Simulation summary

Calculations on IInTe (space group P3m1) with r²SCAN with spin-orbit coupling yield a r2SCAN overall share of conduction-band-edge spins along a single axis of 50 % and a valley splitting at the valence band maximum (r2SCAN) of 0.000 meV.